Simulation summary

Calculations on Cl interstitial in amorphous InGaZnO4 (cooling rate 3 K/ps) (charge -1, as a chloride ion, with Cl bonded to Ga at 2.43 Å, In at 2.60 Å, Zn at 2.71 Å) with r2SCAN (remark: a learned potential made the glass) yield an ω_max of the defect (harmonic, host fixed) of 257 cm⁻¹ and a q_Bader of that Cl of -0.68 e.
Calculations on the F-for-O substitution in amorphous In-Zn oxide with 5 In to every 1 Zn (Q = +1, fluoride ion, CN = 3, r(In–F) = 2.20/2.34/2.35 Å) with r2SCAN (remark: a learned potential made the glass) yield an ω_max of the defect (harmonic, host fixed) of 342 cm⁻¹ and a q_Bader of that F of -0.81 e.
With r2SCAN, we obtain for Cl interstitial in amorphous Ga-Zn-O (Ga:Zn = 2:1) (charge -1, as a chloride ion, with Cl bonded to Ga at 2.21 Å) (remark: a learned potential made the glass) an ω_max of the defect (harmonic, host fixed) of 303 cm⁻¹ and a q_Bader of that Cl of -0.66 e.